Within r2SCAN meta-GGA, a (010)-oriented monoclinic InGa4NAs4 surface (Cm, monoclinic) (3.9 Å film) is found to have a surface energy γ of 0.4 J/m^2. A sodium substitutional on indium in wolframite-type indium niobate (1 in 4) was studied in vdW-DF-cx, where its total magnetization of the cell equals 2 μ_B and its maximum site-projected spin moment equals 0.399 μ_B. Within HSE06 hybrid DFT, F substituting for O in Ti3Cu3O (Fd-3m) (1 in 4) (remark: doubtful: the average over energy may be far from the value at the Fermi level itself, and can even change the other way) is found to have a density of electronic states g(E) within roughly 0.4 eV on either side of the Fermi level of 0.646 states/eV per atom. orthorhombic LaCoNiGa5 (Imm2, orthorhombic) was studied in PET-OMat-S (machine-learned potential), where its bulk modulus equals 86 GPa. A (11-20) film of BaAuSn (about 12 Å thick, with Si for the outermost Sn) was studied in DFT (PBEsol), where its calculated bandgap equals 0.0 eV. Within r2SCAN-L, hcp Al (P63/mmc) is found to have a density of electronic states g(E) within roughly 0.4 eV on either side of the Fermi level of 0.400 states/eV per atom. a (010)-oriented monoclinic Cs4RuO4 surface (C2/m, monoclinic) (9.9 Å film) was studied in HSE06 hybrid DFT, where its conduction band minimum below the vacuum level equals 2.1 eV. Within DSH, an antimony substitutional on selenium in orthorhombic Ba4SeTe3 (Cmmm, orthorhombic) (1 in 4) is found to have a total magnetization of the cell of 1 μ_B and a maximum site-projected spin moment of 0.485 μ_B. Within r2SCAN meta-GGA, the (010) surface of La2AlSi (Pmc21) (18.2 Å film) is found to have a WF of 3.3 eV. An antimony substitutional on selenium (site 6 of 7) in trigonal Ti2Pt2SSe7 (P3m1, trigonal) (1 in 21) was studied in MS-B86bl (remark: doubtful: it includes the strain energy of another functional's geometry), where its energy of substitution equals 1.7 eV. Within r2SCAN meta-GGA, a bismuth substitutional on titanium (site 6 of 7) in rhombohedral HfTi7C4N4 (R3m, rhombohedral) (14.3% Bi) is found to have a mean distance between the dopant and its 6 nearest neighbours of 2.881 angstrom and a relative change in volume per atom of 12.91 %. a (11-20)-oriented rhombohedral Li4SrAs2 surface (R-3m, rhombohedral) (10.9 Å film) was studied in HSE06 hybrid DFT, where its calculated bandgap equals 1.6 eV.